First-principles data

crystal; space group; functional; average Bader volume of Ba [Å³]; average Bader volume of Pt [Å³]; average Bader volume of Sn [Å³]
BaPt2Sn; Pnma, orthorhombic; r²SCAN; 25.9; 27.2; 19.9